DFT results

The (0 1 0) surface plane of In$_{2}$GaP$_{2}$Sb (No. 8) (4.2 Å thick film) was studied in HSE12s, where its ionization energy equals 5.62 eV.

Within r2SCAN, the (11$\bar{2}$0) surface plane of CuGaTe$_{2}$ (copper gallium telluride) (No. 156) (6.4 Å thick film) is found to have an ionization energy of 5.05 eV.

Within HSE12, the (1 1 0) surface plane of Sr$_{3}$Al$_{2}$Ge$_{4}$ (No. 12) (3.9 Å thick film) is found to have an ionization energy of 3.11 eV.

Within PBEsol, the (100) surface of Be2Y2SiO7 (P-421m) (10.9 Å film) is found to have an ionization energy of 5.85 eV.

A 2D sheet of ScSbS$_{3}$ (No. 11) (2-layer slab) was studied in HSE06+D3(BJ), where its ionization energy equals 5.92 eV.

The (0 1 0) surface plane of LiLa$_{2}$O$_{3}$H (No. 71) (5.6 Å thick film) was studied in PBEsol, where its ionization energy equals 3.36 eV.

Within SOGGA, a S-for-F substitution in a sheet of AcFBrI (sublattice concentration 1/9) is found to have an ionization energy of 6.23 eV.

Within r²SCAN+D3(BJ), the (1 1 0) surface plane of ordered InP$_{0.5}$Sb$_{0.5}$ (No. 122) (4.4 Å thick film) is found to have an ionization energy of 5.26 eV.

Within r²SCAN+D3(BJ), a 2D sheet of ScSbSe$_{3}$ (No. 11) (2-layer slab) is found to have an ionization energy of 5.45 eV.

The (110) surface of HgPb2Br4 (C2/m) (4.2 Å film) was studied in HSEsol, where its ionization energy equals 6.87 eV.

The (0 0 1) surface plane of BaTeO$_{4}$ (barium tellurate) (No. 14) (6.8 Å thick film) was studied in MGGAC, where its ionization energy equals 5.75 eV.

Neutral antisite Sb on the S sublattice (2-fold site) in a sheet of Sb$_{2}$S$_{3}$ (antimony sulfide) (30 atoms/cell) was studied in r2SCAN (remark: doubtful), where its ionization energy equals 5.34 eV.